DFT results

tetragonal CuGaSe2(101) with a rhombohedral MgAl2Se4(0001) overlayer | r2SCAN+rVV10 with HSE06 band edges | valence band offset (film relative to the substrate) 0.0700 eV | conduction band offset (film relative to the substrate) 0.665 eV
tetragonal Sr2ZnN2(001) with a tetragonal SnO(001) overlayer | r2SCAN+rVV10 with HSE06 band edges | valence band offset (film relative to the substrate) -0.0609 eV | conduction band offset (film relative to the substrate) -1.44 eV
Fm-3m Pt(111) on R-3m NaTlO2(10-14) | r2SCAN+rVV10 with HSE06 band edges (remark: this method failed a lab check: a barrier's change between two metals on one substrate) | n-type Schottky barrier -0.219 eV | p-type Schottky barrier 2.05 eV
cubic LaP(100) deposited on cubic InAs(100) | r2SCAN+rVV10 | shortest distance across the interface 2.28 Å | interface dipole potential -2.13 eV
WSi2/Ge(100) metal-semiconductor junction | r2SCAN | interfacial energy per unit area (γ_int) 2.22 J/m^2
cubic K2SiF6(110) with an α-Al(110) overlayer, lattice match 2 | r2SCAN+rVV10 with HSE06 band edges (remark: this method failed a lab check: a barrier's change between two metals on one substrate) | n-type Schottky barrier 2.66 eV | p-type Schottky barrier 7.55 eV
Pd(111) on a NaF(001) substrate | r2SCAN+rVV10 with HSE06 band edges | n-type Schottky barrier 4.58 eV
AlAs1−xPx (x = 0.1875)–In0.0625Al0.5Ga0.4375As0.8125P0.1875 heterointerface grown on In0.125Ga0.875As(001) | HSE06 + SOC | conduction band offset (second layer relative to the first layer) 0.261 eV | valence band offset (first layer relative to the second layer) -0.283 eV | calculated bandgap of the first layer 1.88 eV | calculated bandgap of the second layer 1.85 eV
orthorhombic BaSiO3(001) with an α-CdP2(010) overlayer | r2SCAN+rVV10 with HSE06 band edges | valence band offset (film relative to the substrate) 3.17 eV | conduction band offset (film relative to the substrate) -1.18 eV
R-3m Sb2Te3(0001) on R-3m RbErO2(10-14) | r2SCAN+rVV10 with HSE06 band edges (remark: 4f levels left out) | valence band offset (film relative to the substrate) 0.777 eV | conduction band offset (film relative to the substrate) -4.10 eV
monolayer CdBr2 stacked on monolayer GaGeTe | r2SCAN+rVV10 | adhesion energy 10.6 meV/Å^2 | separation between the two sheets 3.73 Å | interface dipole energy -0.00635 eV
tetragonal Cu2CdSiTe4(001) with a SnSe(010) (Cmcm) overlayer | r2SCAN+rVV10 with HSE06 band edges | valence band offset (film relative to the substrate) 0.0609 eV | conduction band offset (film relative to the substrate) -0.589 eV
NiAs-type TiSb (space group P63/mmc) | r2SCAN | shear modulus 48 GPa | Young's modulus (Y) 122 GPa
trigonal La2O3(0001) with a rhombohedral KTbS2(0001) overlayer | r2SCAN+rVV10 with HSE06 band edges (remark: 4f levels left out) | valence band offset (film relative to the substrate) 3.25 eV | conduction band offset (film relative to the substrate) 1.12 eV
monolayer PdSe2 stacked on monolayer WSe2 | HSE06 with r2SCAN's spin-orbit shift | calculated bandgap of the bottom layer 1.72 eV | calculated bandgap of the top layer 2.25 eV
tetragonal HfO2(001) with a PbFCl-type BaHCl(001) overlayer | r2SCAN+rVV10 with HSE06 band edges | valence band offset (film relative to the substrate) 2.25 eV | conduction band offset (film relative to the substrate) 0.380 eV